{"formula": "PtAg(110) slab", "sg": "P4/nmm", "case": "film 3.9 angstroms in thickness", "xc": "r2SCAN+SOC", "remark": "doubtful", "density of states within about 0.2 eV of the Fermi level [states/eV per atom]": 0.966}
{"formula": "Y₅P₄S(110) slab", "sg": "I4/m", "case": "film 12.5 angstroms in thickness", "xc": "TASK", "density of states within about 0.2 eV of the Fermi level [states/eV per atom]": 0.163}